Calculated properties

scheelite-type MoSrO4 [I4_1/a], molybdenum-site tin, 1 out of 4 by DFT-r2SCAN => total spin magnetic moment of the cell 1.999 μ_B, largest single-site spin moment (m_max) 0.688 μ_B
ordered PbS0.75Se0.25 [Pmmn] by MS0 => calculated bandgap energy 0.60 eV
CuAg2PO4 [P1], neutral silver monovacancy (5-fold site), 32 atoms per supercell, pure elements as reference by DFT-r2SCAN => energy of formation 0.16 eV
ilmenite-type SnCaO3, tin-site copper, 1 out of 6 by rev-vdW-DF2 => total spin magnetic moment of the cell 1 μ_B, largest single-site spin moment (m_max) 0.375 μ_B
Al5CoIr4(110) [P4/mmm], 4.2 Å slab by BEEF-vdW => net magnetization 0.12 Bohr magnetons per atom
Al2Ga4P3Sb2As [R3] by DFT-r2SCAN => formation enthalpy -0.40 eV atom⁻¹
Ga6InSb7 [P1], gallium-site boron (site 1 of 3), 1 out of 12 by DFT-HSE06 (remark: doubtful: the cell isn't fully relaxed) => calculated width of the largest electronic gap close to E_F 0.833 eV, calculated HOMO-LUMO gap 0.833 eV
CoVMn2Mo2 [C2/m] by DFT-r2SCAN => average volume per atom 12.5 Å3/atom
SnCsSb [P3m1], antimony-site selenium, 1 out of 9 by PBE0 => largest single-site spin moment (m_max) 0.076 μ_B
ordered Ba0.5Sr0.5Te [R3m] by PBEsol+D3(BJ) => calculated lowest direct bandgap 2.219 eV
AgCaF4(110) [I4_1/a], 8.1 Å slab by DFT-r2SCAN => ionisation energy 7.74 eV
ordered Hf0.5Ti0.5Si2 [Pmma], neutral silicon on the titanium site, supercell size: 48 atoms by DFT-HSE06 => DOS within ~0.4 eV of E_F 0.201 states/eV per atom
Co2BiF9 [P321], fluorine-site chlorine (next to 1 Co), 1 out of 27 by DFT-r2SCAN (remark: not the ground state; doubtful: the cells may differ in a second way, such as a distortion that only some of them made, so their differences needn't come from the stated change) => c-axis lattice parameter 7.362 Å, atomic volume change ΔΩ/Ω_0 3.088 %
Mg3BN3 [P4/mmm] by optB88-vdW (remark: doubtful: it includes the strain energy of another functional's geometry) => formation enthalpy -0.96 eV atom⁻¹
CuPd14Mn [P4/mmm], palladium-site platinum (site 4 of 5), 1 out of 28 by r2SCAN+rVV10 => ΔE_sub -0.17 eV
Ag3Pt2(10-11) [R-3m], 4.8 Å slab by DFT-PBEsol => γ_surf 1.64 J/m^2